We ran r2SCAN+rVV10 on C-substituted Pca2₁ HfO2, 3.12% of cation sites (zero stress, single Hf31CO64 SQS cell, homogeneous polarization switching with polar and spacer layers interchanged) (remark: not checked against measurements) and found that its transition-state energy for polarization switching, relative to the initial polar state is 105.9 meV per formula unit, its energy of the switched state relative to the initial state, with the dopant sites unchanged is 62.5 meV per formula unit and its P_sp (half the switching charge along c) is 47.9 μC/cm2.
When the reaction SiH4* + Cl* → SiH3* + HCl* on Co/Si-terminated CoSi(100) precovered with 8.5 Cl per nm² (1.17 nm² surface supercell) is calculated with harmonic transition-state theory on optB88-vdW//rev-vdW-DF2 (remark: the same calculation in rev-vdW-DF2 missed its lab check on clean surfaces' barriers; the surface itself rearranges; the barrier may be too high, as the path starts above the reactants' lowest state; the layer rearranges into a higher form than its reference, and a lower one may exist), the log₁₀(k_−1/s⁻¹), reverse step, per site with θ = 1 for each reacting adsorbate, T = 300 °C is -7.8.
We ran PBE0-D3(BJ)//ωB97X-D3(BJ) on gaseous Ta(NEtMe)2 (name: bis(ethylmethylamido)tantalum) and found that its E_elec(S = 3/2) − E_elec(S = 1/2) is 0.10 eV.
When carbon in-diffusion at Ru(10-10) (C coverage 1.4 atoms/nm², from the most stable surface site to the most stable subsurface site up to 2.15 Å deep) is calculated with BEEF-vdW + harmonic transition-state theory on rescaled rev-vdW-DF2 geometries and vibrations (remark: a lower route may have been missed), the log10 k (k in s⁻¹) at 200 °C is 3.8, the log10 k (k in s⁻¹) at 300 °C is 5.4 and the log10 k (k in s⁻¹) at 400 °C is 6.5.
We ran HSE06 on r2SCAN geometries on an extra Ru atom in amorphous sp²-bonded BN (charge +2, Fermi level at mid-gap, mean over cells' lowest sites) (remark: not checked against measurements; the glass is a bond-switching model; the glass settled further in some cells) and found that its solution energy referenced to the isolated Ru atom is -2.25 eV.
When interstitial As in MgAl2O4 spinel is calculated with DFT-r2SCAN (remark: the guest may have taken a host atom's site), the closest arsenic–aluminum distance, charge state -3 is 2.29 Å.
When the band of the umbrella of SiH3 bonded to Si (one mode per cell) at the reacting site after the step SiH4(g) → SiH3* + H* (at the two atoms of one dimer (bare Si and bare Si)) on clean Si0.75Ge0.25(001)-2×1 (2.4 nm² supercell) is calculated with rev-vdW-DF2 (remark: the product may have lower forms), the ν̃_harm is 828 cm⁻¹.
We ran optB88-vdW//r2SCAN+rVV10 on the reaction C2H3O2* + H2 → AcOH + H* at a full inhibitor layer of acetic acid (bound by AcOH + NH2* → C2H3O2* + NH3; 4.3 per nm²) on a-Si3N4 slab terminated by NH2 (4.3 nm⁻²) and NH (4.3 nm⁻²) (1.16 nm² surface unit cell) (remark: r2SCAN+rVV10 missed its lab check on layers' densities and losses; its edge-sharing tetrahedra may be unusually reactive; one patch of a glass that a learned potential made; the slab has a lower form) and found that its reaction barrier from the adsorbed state is 2.05 eV, its transition-state energy relative to the separated reactants is 1.92 eV, its energy of the adsorbed products relative to the separated reactants is 0.34 eV, its ΔE_r for non-interacting reactants going to non-interacting products is 1.14 eV and its desorption energy E_des of the gas-phase product is 0.80 eV.